Compound & Method & Remark & Result \\
\hline
orthorhombic NbB(010) grown on hexagonal WC(10$\bar{1}$0) & r2SCAN+rVV10 & - & work of separation W$_{sep}$ 5.30 J/m2; shortest distance across the interface 2.03 Å; contact potential difference Φ(NbB) − Φ(WC) -1.31 eV \\
P-3m1 Sb2Te(0001) on C2/c SrSiO3(10-1) & r2SCAN+rVV10 & this method failed a lab check: work of separation & work of separation W$_{sep}$ 0.339 J/m2 \\
Fm-3m AgBr(100) on F-43m GaAs(100) & r2SCAN+rVV10 with HSE06 band edges & - & VBO (AgBr relative to GaAs) -1.73 eV; CBO (AgBr relative to GaAs) -1.09 eV \\
cubic GaP(111)B grown on trigonal SnSe$_{2}$(0001) & r2SCAN+rVV10 & - & work of separation W$_{sep}$ 0.454 J/m2; shortest distance across the interface 2.41 Å \\
Fm-3m TiC(100) on R-3m SrCN2(01-12) & r2SCAN+rVV10 & - & shortest distance across the interface 2.27 Å; interface dipole potential 1.30 eV \\
hexagonal Mg(0001) grown on tetragonal TiGa$_{3}$(001) & r2SCAN+rVV10 & - & work of separation W$_{sep}$ 2.04 J/m2; shortest distance across the interface 2.76 Å; contact potential difference Φ(Mg) − Φ(TiGa$_{3}$) -0.497 eV \\
β-In0.25Ga1.75O3/β-Al0.25In0.5Ga1.25O3 on β-In0.25Ga1.75O3(010) & a dielectric-dependent hybrid + spin-orbit coupling & - & CBO (β-Al$_{0.25}$In$_{0.5}$Ga$_{1.25}$O$_{3}$ relative to β-In$_{0.25}$Ga$_{1.75}$O$_{3}$) -0.0398 eV; calculated energy gap of β-In$_{0.25}$Ga$_{1.75}$O$_{3}$ 4.75 eV; calculated energy gap of β-Al$_{0.25}$In$_{0.5}$Ga$_{1.25}$O$_{3}$ 4.57 eV \\
monoclinic ZrSe$_{3}$(001) on top of cubic ZnS(110) & r2SCAN+rVV10 with HSE06 band edges & - & VBO (ZrSe$_{3}$ relative to ZnS) 0.363 eV; CBO (ZrSe$_{3}$ relative to ZnS) -2.09 eV \\
VN(100) contact to PdSe$_{2}$ monolayer & r2SCAN+rVV10 with HSE06 band edges & this method failed a lab check: a barrier's change between two contacts, against spectra & Schottky barrier to the conduction band 0.511 eV; Schottky barrier to the valence band 1.73 eV \\
cubic ZnFe$_{2}$O$_{4}$(110) grown on monoclinic SrBiO$_{3}$(010) & r2SCAN+rVV10 & - & work of separation W$_{sep}$ 2.01 J/m2; shortest distance across the interface 1.94 Å; interface dipole potential 1.41 eV \\
Pbcm PbO(100) on P63/mmc WSe2(0001) & r2SCAN+rVV10 & - & work of separation W$_{sep}$ 0.313 J/m2; shortest distance across the interface 3.71 Å; interface dipole potential -0.144 eV \\
P42/mnm RuIn3(001) on Fm-3m YN(100) & r2SCAN+rVV10 & - & work of separation W$_{sep}$ 1.43 J/m2; shortest distance across the interface 2.29 Å; interface dipole potential 1.31 eV \\
Si/Ge0.65625Si0.34375 heterostructure, (001) orientation, at the in-plane lattice constant of Ge0.65625Si0.34375 & HSE06 + spin-orbit coupling & - & CBO (Ge0.65625Si0.34375 relative to Si) 0.595 eV; VBO (Si relative to Ge0.65625Si0.34375) -0.349 eV; calculated energy gap of Si 0.690 eV; calculated energy gap of Ge0.65625Si0.34375 0.937 eV \\
hexagonal AgCoO$_{2}$(10$\bar{1}$4) grown on orthorhombic RuAs$_{2}$(010), lattice match 3 & r2SCAN+rVV10 & - & work of separation W$_{sep}$ 1.94 J/m2; shortest distance across the interface 2.05 Å; interface dipole potential 0.697 eV \\
rhombohedral RbTmO$_{2}$(10$\bar{1}$4) grown on rhombohedral Ba$_{3}$W$_{2}$O$_{9}$(01$\bar{1}$2) & r2SCAN+rVV10 & - & work of separation W$_{sep}$ 0.559 J/m2; shortest distance across the interface 2.39 Å; interface dipole potential -0.861 eV \\
I4/mmm Mn2Au(110) on R-3m GaGeTe(0001) & r2SCAN+rVV10 with HSE06 band edges & this method failed a lab check: a barrier's change between two metals on one substrate & Schottky barrier to the conduction band 0.192 eV; Schottky barrier to the valence band 0.612 eV \\